Relaxed structures from a DFT study of these cases, among others:
- a bilayer of PtSSe (S-Pt-Se from the bottom) in AbC AbC stacking; sites lettered from the bottom, anions in capitals
- a bilayer of PtSSe (S-Pt-Se from the bottom) in AbC BcA stacking; sites lettered from the bottom, anions in capitals
- a bilayer of PtSSe (S-Pt-Se from the bottom) midway between AbC AbC and AbC BcA stacking; sites lettered from the bottom, anions in capitals
- a bilayer of PtSSe (S-Pt-Se from the bottom) in AbC CaB stacking; sites lettered from the bottom, anions in capitals
- a bilayer of PtSSe (S-Pt-Se from the bottom) sliding from AbC AbC to AbC BcA stacking; sites lettered from the bottom, anions in capitals
- a bilayer of PtSSe (S-Pt-Se from the bottom) with its upper layer shifted 1/6 of the cell's long diagonal from AbC CaB stacking; sites lettered from the bottom, anions in capitals
- a bilayer of PtSSe (S-Pt-Se from the bottom) with its upper layer shifted 5/12 of the cell's long diagonal from AbC CaB stacking; sites lettered from the bottom, anions in capitals
- a bilayer of PtSSe (S-Pt-Se from the bottom) with its upper layer shifted 7/12 of the cell's long diagonal from AbC CaB stacking; sites lettered from the bottom, anions in capitals

They can include metastable forms, forms that only their symmetry keeps from distorting, and reference structures, such as a clean host or a free molecule. Many lattices were held, and may come from another functional.

A free-standing sheet (2 Pt, 2 S and 2 Se atoms), relaxed in r2SCAN+rVV10:
6
Lattice="3.1233 -1.8033 0 3.1233 1.8033 0 0 0 23" pbc="T T F"
S 0 0 7.047
Pt 2.082 0 8.272
Se 4.164 0 9.626
S 4.164 0 13.375
Pt 0 0 14.601
Se 2.082 0 15.954

A free-standing sheet (2 Pt, 2 S and 2 Se atoms), relaxed in r2SCAN+rVV10 with the layers' lateral shift held:
6
Lattice="3.1233 -1.8033 0 3.1233 1.8033 0 0 0 23" pbc="T T F"
S 0.001 0 7.204
Pt 2.085 0 8.431
Se 4.161 0 9.783
S 5.21 0 13.218
Pt 1.038 0 14.442
Se 3.122 0 15.796

A free-standing sheet (2 Pt, 2 S and 2 Se atoms), relaxed in r2SCAN+rVV10:
6
Lattice="3.1233 -1.8033 0 3.1233 1.8033 0 0 0 23" pbc="T T F"
S 0 0 7.523
Pt 2.082 0 8.755
Se 4.164 0 10.097
S 0 0 12.901
Pt 2.082 0 14.119
Se 4.164 0 15.479

A free-standing sheet (2 Pt, 2 S and 2 Se atoms), relaxed in r2SCAN+rVV10 with the layers' lateral shift held:
6
Lattice="3.1233 -1.8033 0 3.1233 1.8033 0 0 0 23" pbc="T T F"
S 6.246 0 7.436
Pt 2.08 0 8.666
Se 4.168 0 10.013
S 0.517 0 12.987
Pt 2.605 0 14.207
Se 4.686 0 15.565

A free-standing sheet (2 Pt, 2 S and 2 Se atoms), relaxed in r2SCAN+rVV10 with the layers' lateral shift held:
6
Lattice="3.1233 -1.8033 0 3.1233 1.8033 0 0 0 23" pbc="T T F"
S 0 0 7.359
Pt 2.081 0 8.587
Se 4.166 0 9.937
S 1.039 0 13.063
Pt 3.125 0 14.286
Se 5.206 0 15.642

A free-standing sheet (2 Pt, 2 S and 2 Se atoms), relaxed in r2SCAN+rVV10 with the layers' lateral shift held:
6
Lattice="3.1233 -1.8033 0 3.1233 1.8033 0 0 0 23" pbc="T T F"
S 0 0 7.355
Pt 2.082 0 8.583
Se 4.165 0 9.933
S 1.562 0 13.066
Pt 3.644 0 14.291
Se 5.726 0 15.646

A free-standing sheet (2 Pt, 2 S and 2 Se atoms), relaxed in r2SCAN+rVV10:
6
Lattice="3.1233 -1.8033 0 3.1233 1.8033 0 0 0 23" pbc="T T F"
S 0 0 7.37
Pt 2.082 0 8.598
Se 4.164 0 9.949
S 2.082 0 13.05
Pt 4.164 0 14.276
Se 0 0 15.63

A free-standing sheet (2 Pt, 2 S and 2 Se atoms), relaxed in r2SCAN+rVV10 with the layers' lateral shift held:
6
Lattice="3.1233 -1.8033 0 3.1233 1.8033 0 0 0 23" pbc="T T F"
S 6.246 0 7.195
Pt 2.081 0 8.422
Se 4.167 0 9.774
S 3.12 0 13.226
Pt 5.207 0 14.451
Se 1.042 0 15.805

A free-standing sheet (2 Pt, 2 S and 2 Se atoms), relaxed in rev-vdW-DF2:
6
Lattice="3.1418 -1.8139 0 3.1418 1.8139 0 0 0 23" pbc="T T F"
S 0 0 7.092
Pt 2.095 0 8.318
Se 4.189 0 9.679
S 4.189 0 13.321
Pt 0 0 14.548
Se 2.095 0 15.908

A free-standing sheet (2 Pt, 2 S and 2 Se atoms), relaxed in rev-vdW-DF2 with the layers' lateral shift held:
6
Lattice="3.1418 -1.8139 0 3.1418 1.8139 0 0 0 23" pbc="T T F"
S 0.001 0 7.257
Pt 2.097 0 8.484
Se 4.185 0 9.844
S 5.241 0 13.156
Pt 1.044 0 14.381
Se 3.141 0 15.744

A free-standing sheet (2 Pt, 2 S and 2 Se atoms), relaxed in rev-vdW-DF2:
6
Lattice="3.1418 -1.8139 0 3.1418 1.8139 0 0 0 23" pbc="T T F"
S 0 0 7.65
Pt 2.095 0 8.886
Se 4.189 0 10.231
S 0 0 12.765
Pt 2.095 0 13.98
Se 4.189 0 15.353

A free-standing sheet (2 Pt, 2 S and 2 Se atoms), relaxed in rev-vdW-DF2 with the layers' lateral shift held:
6
Lattice="3.1418 -1.8139 0 3.1418 1.8139 0 0 0 23" pbc="T T F"
S 6.282 0 7.531
Pt 2.091 0 8.763
Se 4.194 0 10.115
S 0.518 0 12.884
Pt 2.622 0 14.103
Se 4.714 0 15.471

A free-standing sheet (2 Pt, 2 S and 2 Se atoms), relaxed in rev-vdW-DF2 with the layers' lateral shift held:
6
Lattice="3.1418 -1.8139 0 3.1418 1.8139 0 0 0 23" pbc="T T F"
S 6.283 0 7.416
Pt 2.092 0 8.645
Se 4.192 0 10.002
S 1.045 0 12.997
Pt 3.144 0 14.221
Se 5.237 0 15.586

A free-standing sheet (2 Pt, 2 S and 2 Se atoms), relaxed in rev-vdW-DF2 with the layers' lateral shift held:
6
Lattice="3.1418 -1.8139 0 3.1418 1.8139 0 0 0 23" pbc="T T F"
S 0 0 7.394
Pt 2.094 0 8.622
Se 4.19 0 9.981
S 1.571 0 13.018
Pt 3.666 0 14.244
Se 5.76 0 15.608

A free-standing sheet (2 Pt, 2 S and 2 Se atoms), relaxed in rev-vdW-DF2:
6
Lattice="3.1418 -1.8139 0 3.1418 1.8139 0 0 0 23" pbc="T T F"
S 0 0 7.405
Pt 2.095 0 8.633
Se 4.189 0 9.993
S 2.095 0 13.006
Pt 4.189 0 14.232
Se 0 0 15.596

A free-standing sheet (2 Pt, 2 S and 2 Se atoms), relaxed in rev-vdW-DF2 with the layers' lateral shift held:
6
Lattice="3.1418 -1.8139 0 3.1418 1.8139 0 0 0 23" pbc="T T F"
S -0.001 0 7.236
Pt 2.093 0 8.463
Se 4.191 0 9.823
S 3.139 0 13.177
Pt 5.238 0 14.403
Se 1.048 0 15.765

A free-standing sheet (2 Pt, 2 S and 2 Se atoms), relaxed in optB86b-vdW:
6
Lattice="3.1393 -1.8125 0 3.1393 1.8125 0 0 0 23" pbc="T T F"
S 0 0 7.09
Pt 2.093 0 8.317
Se 4.186 0 9.68
S 4.186 0 13.321
Pt 0 0 14.548
Se 2.093 0 15.91

A free-standing sheet (2 Pt, 2 S and 2 Se atoms), relaxed in optB86b-vdW with the layers' lateral shift held:
6
Lattice="3.1393 -1.8125 0 3.1393 1.8125 0 0 0 23" pbc="T T F"
S 0.001 0 7.253
Pt 2.096 0 8.481
Se 4.182 0 9.842
S 5.237 0 13.158
Pt 1.043 0 14.384
Se 3.138 0 15.747

A free-standing sheet (2 Pt, 2 S and 2 Se atoms), relaxed in optB86b-vdW:
6
Lattice="3.1393 -1.8125 0 3.1393 1.8125 0 0 0 23" pbc="T T F"
S 0 0 7.639
Pt 2.093 0 8.876
Se 4.186 0 10.222
S 0 0 12.774
Pt 2.093 0 13.991
Se 4.186 0 15.364

A free-standing sheet (2 Pt, 2 S and 2 Se atoms), relaxed in optB86b-vdW with the layers' lateral shift held:
6
Lattice="3.1393 -1.8125 0 3.1393 1.8125 0 0 0 23" pbc="T T F"
S 6.277 0 7.521
Pt 2.089 0 8.754
Se 4.191 0 10.107
S 0.518 0 12.891
Pt 2.62 0 14.112
Se 4.71 0 15.481

A free-standing sheet (2 Pt, 2 S and 2 Se atoms), relaxed in optB86b-vdW with the layers' lateral shift held:
6
Lattice="3.1393 -1.8125 0 3.1393 1.8125 0 0 0 23" pbc="T T F"
S 6.278 0 7.41
Pt 2.091 0 8.64
Se 4.189 0 9.998
S 1.044 0 13.001
Pt 3.141 0 14.225
Se 5.233 0 15.591

A free-standing sheet (2 Pt, 2 S and 2 Se atoms), relaxed in optB86b-vdW with the layers' lateral shift held:
6
Lattice="3.1393 -1.8125 0 3.1393 1.8125 0 0 0 23" pbc="T T F"
S 0 0 7.39
Pt 2.092 0 8.619
Se 4.187 0 9.979
S 1.57 0 13.021
Pt 3.663 0 14.247
Se 5.755 0 15.611

A free-standing sheet (2 Pt, 2 S and 2 Se atoms), relaxed in optB86b-vdW:
6
Lattice="3.1393 -1.8125 0 3.1393 1.8125 0 0 0 23" pbc="T T F"
S 0 0 7.402
Pt 2.093 0 8.631
Se 4.186 0 9.991
S 2.093 0 13.008
Pt 4.186 0 14.235
Se 0 0 15.599

A free-standing sheet (2 Pt, 2 S and 2 Se atoms), relaxed in optB86b-vdW with the layers' lateral shift held:
6
Lattice="3.1393 -1.8125 0 3.1393 1.8125 0 0 0 23" pbc="T T F"
S 6.278 0 7.233
Pt 2.091 0 8.461
Se 4.188 0 9.822
S 3.136 0 13.178
Pt 5.234 0 14.405
Se 1.047 0 15.768

A free-standing sheet (2 Pt, 2 S and 2 Se atoms), relaxed in LDA:
6
Lattice="3.1145 -1.7982 0 3.1145 1.7982 0 0 0 23" pbc="T T F"
S 0 0 7.186
Pt 2.076 0 8.376
Se 4.153 0 9.705
S 4.153 0 13.295
Pt 0 0 14.487
Se 2.076 0 15.815

A free-standing sheet (2 Pt, 2 S and 2 Se atoms), relaxed in LDA with the layers' lateral shift held:
6
Lattice="3.1145 -1.7982 0 3.1145 1.7982 0 0 0 23" pbc="T T F"
S 0 0 7.369
Pt 2.079 0 8.56
Se 4.15 0 9.887
S 5.195 0 13.113
Pt 1.035 0 14.302
Se 3.114 0 15.633

A free-standing sheet (2 Pt, 2 S and 2 Se atoms), relaxed in LDA:
6
Lattice="3.1145 -1.7982 0 3.1145 1.7982 0 0 0 23" pbc="T T F"
S 0 0 7.85
Pt 2.076 0 9.053
Se 4.153 0 10.365
S 0 0 12.629
Pt 2.076 0 13.811
Se 4.153 0 15.155

A free-standing sheet (2 Pt, 2 S and 2 Se atoms), relaxed in LDA with the layers' lateral shift held:
6
Lattice="3.1145 -1.7982 0 3.1145 1.7982 0 0 0 23" pbc="T T F"
S 6.227 0 7.721
Pt 2.071 0 8.92
Se 4.16 0 10.238
S 0.511 0 12.758
Pt 2.601 0 13.943
Se 4.674 0 15.283

A free-standing sheet (2 Pt, 2 S and 2 Se atoms), relaxed in LDA with the layers' lateral shift held:
6
Lattice="3.1145 -1.7982 0 3.1145 1.7982 0 0 0 23" pbc="T T F"
S 6.228 0 7.553
Pt 2.074 0 8.747
Se 4.156 0 10.072
S 1.035 0 12.926
Pt 3.117 0 14.116
Se 5.192 0 15.449

A free-standing sheet (2 Pt, 2 S and 2 Se atoms), relaxed in LDA with the layers' lateral shift held:
6
Lattice="3.1145 -1.7982 0 3.1145 1.7982 0 0 0 23" pbc="T T F"
S 6.228 0 7.513
Pt 2.076 0 8.706
Se 4.154 0 10.033
S 1.557 0 12.965
Pt 3.634 0 14.157
Se 5.71 0 15.489

A free-standing sheet (2 Pt, 2 S and 2 Se atoms), relaxed in LDA:
6
Lattice="3.1145 -1.7982 0 3.1145 1.7982 0 0 0 23" pbc="T T F"
S 0 0 7.521
Pt 2.076 0 8.713
Se 4.153 0 10.042
S 2.076 0 12.956
Pt 4.153 0 14.15
Se 0 0 15.481

A free-standing sheet (2 Pt, 2 S and 2 Se atoms), relaxed in LDA with the layers' lateral shift held:
6
Lattice="3.1145 -1.7982 0 3.1145 1.7982 0 0 0 23" pbc="T T F"
S 0 0 7.343
Pt 2.075 0 8.534
Se 4.154 0 9.862
S 3.112 0 13.138
Pt 5.193 0 14.328
Se 1.038 0 15.658

A free-standing sheet (2 Pt, 2 S and 2 Se atoms), relaxed in r2SCAN+rVV10 with the layers' lateral shift held:
6
Lattice="3.1233 -1.8033 0 3.1233 1.8033 0 0 0 23" pbc="T T F"
S 3.123 1.802 7.286
Pt 2.081 -0.002 8.514
Se 4.166 0.003 9.865
S 1.04 0.447 13.134
Pt 3.124 0.453 14.359
Se 5.206 0.452 15.713
